Calculated properties

Q: What does rev-vdW-DF2 give for trigonal TiSnPtSe6 (P3m1, #156) (+3.6% biaxial strain in the (0001) plane)?
A: The atomic volume is 24.3 Å3/atom.

Q: What does DFT-r2SCAN give for orthorhombic Hf4Nb4ZnIn (Cmmm, #65)?
A: The enthalpy of formation is -0.12 eV atom⁻¹.

Q: What does DFT (LDA) give for tetragonal BeSe (P4/nmm, #129) (-0.5% uniaxial strain along [100])?
A: The strain energy per atom is 0.207 meV per atom and the uniaxial tensile stress (negative in compression) is -0.669 GPa.

Task: estimate the PET-MAD-S 1.6 (machine-learned potential) result for CoSb3 skutterudite (at 1 GPa).
Answer: lattice thermal conductivity (κ_xx + κ_yy + κ_zz)/3 at 300 K 12.21 W m-1 K-1 and Tr(κ_L)/3 at 300 K with zero isotopic mass variance 12.34 W m-1 K-1
Experimentally, CoSb3 (skutterudite, Im-3) at ambient pressure has a thermal conductivity of 5 W/(m K) (300 K).

Q: What does DFT-r2SCAN give for NiAs-type BaO (P63/mmc, #194) (started as P63/mmc)?
A: The ρ_calc is 6.197 g/cc, the average distance from each atom to its closest neighbor is 2.742 Å, the lattice constant a is 3.787 Å, the lattice parameter c is 6.617 Å and the minimum pair distance r_min around Ba sites is 2.742 Å.
In the lab, BaO (halite type, Fm-3m) shows a density of 6.02 g/cm³.

Q: What does r²SCAN+SOC give for trigonal InGa5P5Sb (P3m1, #156)?
A: The atomic volume is 22.5 Å3/atom.

Q: What does SevenNet-0 (machine-learned potential) give for trigonal HfVSi2C4 (P3m1, #156)?
A: The Hill-averaged shear modulus G_H is 63.36 GPa, the E_Hill is 172.7 GPa, the elastic constant C11 is 311.0 GPa, the elastic constant C12 is 166.9 GPa, the elastic constant C13 is 151.9 GPa and the elastic constant C33 is 320.9 GPa.

Q: What does DFT-PBEsol give for trigonal LiTlZrF6 (P312, #149) (+3% biaxial strain in the (0001) plane, other dimensions held)?
A: The ε(0) is 14.0.

Q: What does HSE12 give for monoclinic MgV2Te4 (C2/m, #12)?
A: The theoretical VBM–CBM gap is 0.00 eV.

Task: estimate the DFT-r2SCAN result for beta-Si3N4 (P63/m, #176) (+2% uniaxial strain along [0001]).
Answer: average transverse strain -0.360 %

Task: estimate the rVV10 result for rhombohedral Ca2GeI6 (R-3m, #166).
Answer: theoretical minimum direct band gap 2.063 eV

Q: What does DFT-r2SCAN give for orthorhombic SnPb2SiO8 (Cmmm, #65) (remark: doubtful: the gap is so narrow that the bands may be inverted)?
A: The directionally averaged hole effective mass (harmonic mean) is 1.773 m_0.

Task: estimate the SevenNet-l3i5 (machine-learned potential) result for trigonal SrLaPd2Sb2 (P-3m1, #164).
Answer: atomic volume 26.5 Å3/atom

Q: What does DFT-r2SCAN give for AgTaW2Mo4 (P4/mmm)?
A: The phonon-limited in-plane resistivity ρ_ab at 300 K is 25.70 uOhm cm, the phonon-limited resistivity along the c axis at 300 K is 23.23 uOhm cm, the dimensionless electron–phonon coupling λ_el-ph is 0.421 and the 300 K electron mean free path is 5.803 nm.

Task: estimate the DFT-PBEsol result for orthorhombic Ag2In (Cmcm, #63) (+1.5% biaxial strain in the (001) plane).
Answer: atomic volume 18.6 Å3/atom

Q: What does DFT (LDA) give for tetragonal TaCo3Zn2 (P4/mmm, #123) (remark: doubtful: it includes the strain energy of another functional's geometry)?
A: The enthalpy of formation is -0.21 eV atom⁻¹.

Task: estimate the DFT (LDA) result for Ga5PAs4 (Imm2) (remark: doubtful: it includes the strain energy of another functional's geometry).
Answer: enthalpy of formation -0.33 eV atom⁻¹

Task: estimate the MACE-MPA-0 (machine-learned potential) result for rhombohedral Al4As3Sb (R3m, #160).
Answer: Hill-averaged shear modulus G_H 30.71 GPa, E_Hill 80.61 GPa, elastic constant C11 118.5 GPa, elastic constant C12 49.57 GPa, elastic constant C13 44.90 GPa and elastic constant C33 129.7 GPa

Task: estimate the vdW-DF-cx result for orthorhombic MgHg2Se2Te (Imm2, #44).
Answer: enthalpy of formation -0.49 eV atom⁻¹

Task: estimate the PET-MAD-S 1.6 (machine-learned potential) result for Nb2Ru (I4/mmm).
Answer: Hill-averaged shear modulus G_H 72.33 GPa, E_Hill 191.1 GPa, elastic constant C11 280.1 GPa, elastic constant C12 149.0 GPa, elastic constant C13 123.9 GPa and elastic constant C33 254.8 GPa

Q: What does DFT-r2SCAN give for trigonal Al2BP3 (P3m1, #156) (+2% uniaxial strain along [0001])?
A: The strain energy per atom is 4.823 meV per atom and the uniaxial tensile stress (negative in compression) is 4.423 GPa.

Task: estimate the DFT-PBEsol result for Cr2RhAu5 (I4/mmm).
Answer: enthalpy of formation 0.11 eV atom⁻¹

Q: What does DFT-PBEsol give for cubic PdRhIn2 (Fm-3m, #225)?
A: The compression modulus is 156 GPa.

Task: estimate the DFT-r2SCAN result for trigonal Na2PdF6 (P-3m1, #164).
Answer: enthalpy of formation -2.19 eV atom⁻¹

Q: What does DFT-PBEsol give for trigonal GaAlAs2 (P3m1, #156)?
A: The atomic volume is 22.8 Å3/atom.

Task: estimate the DFT-PBEsol result for orthorhombic K3Na6As2P (Immm, #71) (-1.5% biaxial strain in the (010) plane).
Answer: frequency of the lowest Γ-point optical mode (negative values denote imaginary frequencies) 57.00 1/cm

Q: What does DFT-HSE06 give for CuGeP2 (I-42d)?
A: The theoretical VBM–CBM gap is 0.00 eV.

Task: estimate the DFT-r2SCAN result for tetragonal RhGa2 (I4/mcm, #140) (remark: doubtful).
Answer: compression modulus 134 GPa

Task: estimate the WC result for tetragonal BaScIn2 (P4/mmm, #123).
Answer: D(E) averaged from about 0.2 eV below to about 0.2 eV above E_F 0.773 states/eV per atom and Fermi velocity averaged over the Fermi surface 3.806 10⁵ m/s

Task: estimate the DFT-PBEsol result for monoclinic Ag2YBiTe4 (P2/m, #10).
Answer: Hill-averaged shear modulus G_H 19.45 GPa, E_Hill 52.54 GPa, Poisson's ratio (Hill) 0.350, longitudinal wave velocity of the polycrystalline aggregate 3.333 km/s, transverse wave speed c_T in a polycrystalline solid 1.600 km/s and Θ_D (elastic) 176.4 K

Task: estimate the PBEsol+DMFT result for cubic CrAl4 (Im-3m, #229).
Answer: largest paramagnetic-state d-shell local moment at long times 0.091 Bohr magnetons, largest unscreened (instantaneous) d-shell local moment 1.893 Bohr magnetons and quasi-particle mass in units of the bare band mass 1.183

Q: What does PET-OMat-S (machine-learned potential) give for rhombohedral Mg2Cd3S5 (R-3m, #166)?
A: The atomic volume is 19.7 Å3/atom.